VB2O4 in P21/c
functional: r²SCAN+U
bulk modulus B: 190 GPa

Al3MoSi2O10 in Pm
functional: r2SCAN
bulk modulus B: 163 GPa

CuMg3Ni2O6 in #8
functional: r²SCAN+U
bulk modulus B: 179 GPa

AsGaRh2 in #31
functional: r2SCAN
bulk modulus B: 167 GPa